compound, symmetry, case, functional, remark, result
sinoite (disilicon dinitride oxide), -, "manganese atom occupying a silicon lattice site, net spin 3 μB at charge 0 and 4 μB at charge -1", DFT-HSE06, "such barriers missed their lab check, and real ones can be far lower", Marcus activation energy for hole capture by the defect in charge state -1 0.34 eV
elemental silicon-I, -, "substitutional gallium paired with substitutional platinum, charge 0, spin 1/2, about Cs symmetry, nucleus: Si with 4 Si at 2.35 to 2.36 Å, 5.99 Å from the atom with the most spin, mean of 2 alike", r2SCAN on HSE06 geometries, the isotropic part lacks core polarization, Si-29 contact hyperfine constant -16.1 MHz; anisotropic part b of the silicon-29 hyperfine interaction (where A∥ = a + 2b) -2.45 MHz
dissociation of adsorbed Si3H8 into SiH3SiHSiH3* and H* on the Ru/Si-terminated (110) surface of CsCl-type RuSi at an O precoverage of 12.3 nm⁻², -, 0.97 nm² cell, harmonic transition-state theory on r2SCAN+rVV10//rev-vdW-DF2, "the same calculation in rev-vdW-DF2 missed its lab check on clean surfaces' barriers; the surface itself rearranges; an adsorbed state may be short-lived; the layer rearranges into a lower form than its reference; the layer has a lower arrangement that the search missed; the barrier may be too high, as the path starts above the reactants' lowest state; counts from the reactant's rearranged layer; the top may be too high, as its layer is in a higher form than the reactant's; the search may have missed a lower arrangement of the layer; may include a further rebuilding of the surface; a lower path, on which other bonds change too, may exist", "log10 k_b (s⁻¹ per site, unit coverages) at 300 °C 1.8"
niobium(III) nitride, "P-6m2, no. 187", "vacancy-mediated migration of zinc, on N's site, paired with a vacancy of N", DFT-r2SCAN, not checked against measurements; activation energies built on it missed their lab check, "migration barrier within the (001) plane 3.10 eV; upper bound on the migration barrier for three-dimensional diffusion 5.37 eV; highest transition-state energy among the impurity hops, referenced to the ground-state impurity–vacancy complex 0.81 eV"